| formula | symmetry | functional | result |
|---|---|---|---|
| K2O6PuY | Fm-3m | r²SCAN | volume per atom 15 Å^3/atom |
| ordered Cs3AuBr0.5Cl1.5 | C2/m | r²SCAN+rVV10 | hole effective mass along the b axis 2.6 m_e; hole effective mass at 2° from the c axis 22 m_e |